Computed values

Ni3Zn in I4/mmm, #139, neutral Ni vacancy defect (site 3 of 3), 32-atom simulation cell by r²SCAN+rVV10 => DOS near EF (about ±0.4 eV) 0.841 states/eV per atom, degree of spin polarisation around EF -50.52 %, net spin magnetic moment per cell 9.323 μ_B, largest local spin magnetic moment μ_spin 0.610 μ_B
La3CSb in P63/mmc, #194, (10-10) face, slab thickness = 12.1 Å by DFT-HSE06 => electron work function 3.00 eV
Sc2HfZn6 in P6/mmm, #191 by DFT-PBEsol (remark: without LO-TO splitting) => top zone-centre optical mode 235 cm⁻¹
β-CaB2H8 in P42/m, #84, neutral H self-interstitial, supercell size: 44 atoms, reference: pure elements by DFT (LDA) (remark: doubtful: it includes the strain energy of another functional's geometry) => ΔEf 2.05 eV
ZrNbGa in I4/mmm, #139, (100) face, slab thickness = 9.6 Å by DFT-PBEsol => electron work function 3.80 eV
CaScTiPt2 in I-4m2, (100) surface, 6.6 Å film by DFT-r2SCAN => DOS near EF (about ±0.2 eV) 1.009 states/eV per atom
AlICl6 in P21, Te substituting for I, 1 in 6 by DFT-r2SCAN (remark: doubtful: it includes the strain energy of another functional's geometry) => substitution energy E_sub -1.00 eV
TaSe2 in C2/m by rev-vdW-DF2 => DOS near EF (about ±0.4 eV) 0.513 states/eV per atom